Computed values

compound; symmetry; case; theory; surface energy [J/m²]
Ni5O8(0001); #166; -; r²SCAN+U; 1.01
ScGaAl2O6; Pna21; (011) surface; r²SCAN; 1.34
Y2PtAs2; R-3m; (10-17) surface; r²SCAN; 1.02
C5Ta6(10-1); #12; -; r²SCAN; 2.03